Ag2HgGeTeS3 (Cm) by HSE → formation energy from the elements -0.27 eV/atom
BaLa2TiO6 (C2/m) by r2SCAN+D3(BJ)-ATM → formation energy from the elements -3.40 eV/atom
In3AlN2As2 (R3m) by DFT-LDA (remark: doubtful: it includes the strain energy of another functional's geometry) → formation energy from the elements -0.11 eV/atom
YFeSi (P4/nmm) by SevenNet-l3i5 (machine-learned potential) → formation energy from the elements -0.67 eV/atom
BSe (Fmm2) by RPA@r2SCAN → formation energy from the elements -0.27 eV/atom
Fe8Sb3As (I4mm) by HSE → formation energy from the elements -0.01 eV/atom
Sc4Pt3 (R-3m) by SevenNet-l3i5 (machine-learned potential) → formation energy from the elements -1.13 eV/atom
MgCdZnSe2S (P1) by r²SCAN → formation energy from the elements -1.06 eV/atom
TiSi3C4 (Amm2) by PET-OMAD-S (machine-learned potential) → formation energy from the elements -0.12 eV/atom
La6Ge2SeS3 (C2) by DFT-LDA (remark: doubtful: it includes the strain energy of another functional's geometry) → formation energy from the elements -1.78 eV/atom
Hf2Sn2PtS10 (P-3m1) by r2SCAN+rVV10 → formation energy from the elements -1.09 eV/atom
TaHfMo4 (P-3m1) by GGA-PBEsol → formation energy from the elements -0.05 eV/atom
Hg3TeS2 (C2) by HSE → formation energy from the elements -0.22 eV/atom
LaScGeO5 (C2/c) by GGA-PBEsol → formation energy from the elements -2.94 eV/atom
WIrCu (P4/nmm) by DFT-LDA → formation energy from the elements -0.03 eV/atom
Zr2PtSi2 (Immm) by HSE (remark: doubtful: it includes the strain energy of another functional's geometry) → formation energy from the elements -1.17 eV/atom
TiTaN2 (P-3m1) by r²SCAN → formation energy from the elements -1.37 eV/atom
ScAl2Si (Cmcm) by SCAN → formation energy from the elements -0.38 eV/atom
Co5Al4Ge (P4/mmm) by MACE-MPA-0 (machine-learned potential) → formation energy from the elements -0.50 eV/atom
Sc6As3TeSe2 (C2/m) by HSE → formation energy from the elements -1.65 eV/atom
CaGaAlS4 (Cmcm) by PET-OMat-S (machine-learned potential) → formation energy from the elements -1.22 eV/atom
BaP2 (I41/amd) by HSE → formation energy from the elements -0.75 eV/atom
Ca4BiTeSBr (I-4m2) by GGA-PBEsol → formation energy from the elements -1.60 eV/atom
TaTiMo4 (P-3m1) by r²SCAN → formation energy from the elements -0.11 eV/atom